{"formula": "Y-Rh-Zn compound YRhZn", "sg": "P-62m", "case": "(10-10) slab, film thickness 6.1 Å", "xc": "DFT-PBEsol", "electronic DOS in a window of about ±0.2 eV centered on the Fermi energy [states/eV per atom]": 0.541}
{"formula": "Co-Zn-Al compound Co2ZnAl3", "sg": "P4/mmm", "case": "(101) slab, film thickness 8.2 Å", "xc": "hybrid DFT (HSE06)", "electronic DOS in a window of about ±0.2 eV centered on the Fermi energy [states/eV per atom]": 0.306, "degree of spin polarisation around E_F [%]": -9.60, "maximum atom-resolved spin moment [μ_B]": 1.702}
{"formula": "manganese iridium silicide Mn2IrSi", "sg": "F-43m", "case": "(110) slab, film thickness 8.1 Å", "xc": "DFT-PBEsol", "remark": "doubtful", "electronic DOS in a window of about ±0.2 eV centered on the Fermi energy [states/eV per atom]": 0.841, "degree of spin polarisation around E_F [%]": -5.57, "maximum atom-resolved spin moment [μ_B]": 3.343}
{"formula": "Ti-Mo compound TiMo3", "sg": "Cmmm", "xc": "BEEF-vdW", "electronic DOS in a window of about ±0.2 eV centered on the Fermi energy [states/eV per atom]": 0.907, "average band velocity magnitude at E_F [10⁵ m/s]": 4.306}
{"formula": "tantalum tungsten nitride Ta2WN3", "sg": "P-6m2", "case": "(11-20) slab, film thickness 4.4 Å", "xc": "DFT (r2SCAN)", "electronic DOS in a window of about ±0.2 eV centered on the Fermi energy [states/eV per atom]": 0.805}
{"formula": "Mo2Co3Si4", "sg": "Imm2", "case": "(100) surface, 7.7 Å film", "xc": "WC", "electronic DOS in a window of about ±0.2 eV centered on the Fermi energy [states/eV per atom]": 0.423}
{"formula": "Nb2Ru6B", "sg": "Fm-3m", "case": "(111) surface, 4.5 Å film", "xc": "HSE12", "electronic DOS in a window of about ±0.2 eV centered on the Fermi energy [states/eV per atom]": 0.830}
{"formula": "Ni-Cu-Sn compound NiCuSn6", "sg": "R-3", "case": "(11-20) slab, film thickness 9.3 Å", "xc": "DFT (r2SCAN)", "remark": "doubtful", "electronic DOS in a window of about ±0.2 eV centered on the Fermi energy [states/eV per atom]": 0.327}
{"formula": "TaMo2S3Se3", "sg": "Cm", "case": "free-standing 2D crystal, thickness 1 layer", "xc": "DFT (LDA)", "electronic DOS in a window of about ±0.2 eV centered on the Fermi energy [states/eV per atom]": 0.390}
{"formula": "SrRhCoAs2", "sg": "I-4m2", "xc": "HSE12", "electronic DOS in a window of about ±0.2 eV centered on the Fermi energy [states/eV per atom]": 0.280}
{"formula": "Ag5Se2S", "sg": "Imm2", "xc": "v2-sregTM", "electronic DOS in a window of about ±0.2 eV centered on the Fermi energy [states/eV per atom]": 0.510}
{"formula": "Y2PtSi", "sg": "Amm2", "case": "(010) surface, 5.9 Å film", "xc": "rev-vdW-DF2", "electronic DOS in a window of about ±0.2 eV centered on the Fermi energy [states/eV per atom]": 0.987}
{"formula": "Ni-Ga-Al compound NiGa2Al", "sg": "Cmcm", "xc": "DFT-PBEsol", "electronic DOS in a window of about ±0.2 eV centered on the Fermi energy [states/eV per atom]": 0.249, "isotropic shear modulus μ (Hill approximation) [GPa]": 47.48, "Hill-averaged Young's modulus [GPa]": 125.2, "Voigt-Reuss-Hill Poisson ratio ν_VRH": 0.319, "longitudinal sound speed in the polycrystalline material [km/s]": 5.232, "polycrystalline transverse sound velocity [km/s]": 2.699}
{"formula": "BaAu2Sn", "sg": "R-3m", "xc": "DFT-PBEsol", "electronic DOS in a window of about ±0.2 eV centered on the Fermi energy [states/eV per atom]": 0.450, "average band velocity magnitude at E_F [10⁵ m/s]": 6.584, "isotropic shear modulus μ (Hill approximation) [GPa]": 18.71, "Hill-averaged Young's modulus [GPa]": 50.07, "elastic tensor component C11 [GPa]": 86.70, "elastic tensor component C12 [GPa]": 44.93}
{"formula": "Ta-Rh-Ga compound TaRh5Ga4", "sg": "P4/mmm", "case": "(110) slab, film thickness 4.1 Å", "xc": "hybrid DFT (HSE06)", "electronic DOS in a window of about ±0.2 eV centered on the Fermi energy [states/eV per atom]": 0.255}
{"formula": "Sr-Sc-In compound SrScIn", "case": "slab cut parallel to the (100) plane, ~7 Å thick, indexed on the ordered crystal's axes, outermost In replaced by Al", "xc": "hybrid DFT (HSE06)", "electronic DOS in a window of about ±0.2 eV centered on the Fermi energy [states/eV per atom]": 0.639}
{"formula": "RuCo2GeSi2", "sg": "P4mm", "xc": "DFT (r2SCAN)", "electronic DOS in a window of about ±0.2 eV centered on the Fermi energy [states/eV per atom]": 0.223, "degree of spin polarisation around E_F [%]": 10.40, "maximum atom-resolved spin moment [μ_B]": 0.976}
{"formula": "Fe-Pt-Ni compound Fe3Pt4Ni2", "sg": "C2/m", "xc": "AM05", "electronic DOS in a window of about ±0.2 eV centered on the Fermi energy [states/eV per atom]": 0.877, "degree of spin polarisation around E_F [%]": -46.08, "maximum atom-resolved spin moment [μ_B]": 3.026}
{"formula": "Mg-Ru-In compound Mg2RuIn", "sg": "P63/mmc", "case": "(0001) slab, film thickness 16.7 Å", "xc": "DFT (LDA)", "electronic DOS in a window of about ±0.2 eV centered on the Fermi energy [states/eV per atom]": 0.589}
{"formula": "RuRh2Pt", "sg": "I4/mmm", "case": "(100) surface, 7.6 Å film", "xc": "hybrid DFT (HSE06)", "electronic DOS in a window of about ±0.2 eV centered on the Fermi energy [states/eV per atom]": 1.138}
{"formula": "W-Pt-Ni compound W2Pt4Ni3", "sg": "C2/m", "case": "(001) slab, film thickness 15.1 Å", "xc": "DFT-PBEsol", "electronic DOS in a window of about ±0.2 eV centered on the Fermi energy [states/eV per atom]": 0.645}
{"formula": "Ir-Al compound IrAl3", "sg": "P42/mnm", "case": "(100) slab, film thickness 6.5 Å", "xc": "DFT-PBEsol", "electronic DOS in a window of about ±0.2 eV centered on the Fermi energy [states/eV per atom]": 0.445}
{"formula": "Co4PtNi3", "sg": "R3m", "case": "(11-20) surface, 5.1 Å film", "xc": "DFT (r2SCAN)", "electronic DOS in a window of about ±0.2 eV centered on the Fermi energy [states/eV per atom]": 0.850, "degree of spin polarisation around E_F [%]": -60.47, "maximum atom-resolved spin moment [μ_B]": 2.117}
{"formula": "La5Cu4Zn", "sg": "P4/mmm", "case": "(110) surface, 5.1 Å film", "xc": "r2SCAN+D4", "electronic DOS in a window of about ±0.2 eV centered on the Fermi energy [states/eV per atom]": 1.188}